r²SCAN predicts that Cu2KSc3Se6 in C2/m has a Vzz at the K nucleus of -1.62 ×10²¹ V/m², an EFG asymmetry parameter η at the K site of 0.48, a K quadrupolar coupling constant CQ (absolute value) of 2.37 MHz, a highest pure quadrupole resonance frequency of potassium of 1.23 MHz, a Vzz at the Cu nucleus of 2.07 ×10²¹ V/m² and an EFG asymmetry parameter η at the Cu site of 0.82.
r²SCAN predicts that Ag5In5Sr2 in Pmmm has a reflectance dip wavelength of 690 nm and a reflectance at the dip of 61 %.
HSE predicts that Br4InLi in P-42c has a theoretical smallest valence-to-conduction band separation at the same k-point of 4.08 eV, a theoretical fundamental gap including spin–orbit effects of 3.92 eV and a theoretical direct band gap with SOC of 3.92 eV.
r²SCAN gives AlFeMn2 in Imm2 a D(EF) of 0.42 per eV per atom.
r²SCAN+rVV10 gives GeTaTe4 in Cmc21 a NN Ge–Te separation of 2.69 Å, a NN Ge–Ta separation of 2.77 Å and a NN Ta–Te separation of 2.85 Å.
r²SCAN predicts that Cs2Np3O12Pa in P-1 has a ΔHf of -3.13 eV atom⁻¹.
r²SCAN gives Sc3TiFe8 in R3m a m(Ti) of -1.48 μ_B.
r²SCAN gives AgLa2Pt in P4/mmm a reflectivity for light of wavelength 450 nm of 46 %, a reflectivity for light of wavelength 550 nm of 55 %, a reflectivity for light of wavelength 633 nm of 46 % and a reflectivity for light of wavelength 650 nm of 45 %.
r²SCAN + SOC predicts that F3LiPb in R3c has a valence-band spin-splitting energy of 3 meV, a spin-splitting parameter α of the valence band of 0.15 eV Å, a spin-orbit-induced spin splitting in the conduction band of 8 meV and a CB spin-splitting coefficient α of 0.16 eV Å.
r²SCAN shifted to the HSE06 gap gives La2S7Th2 in Imm2 a refractive index along the a axis at 589 nm of 2.97, an index of refraction along b at a wavelength of 589 nm of 2.93 and a nc(589 nm) of 2.95.
r²SCAN predicts that Sc3NiAl2C in Fd-3m has an average net Bader charge per Sc atom of 1.56 e, an average net Bader charge per Ni atom of -2.53 e, an average net Bader charge per Al atom of 0.09 e and an average net Bader charge per C atom of -2.35 e.
r²SCAN predicts that AlCoPtTi in F-43m has a reflectance dip wavelength of 440 nm and a reflectance at the dip of 48 %.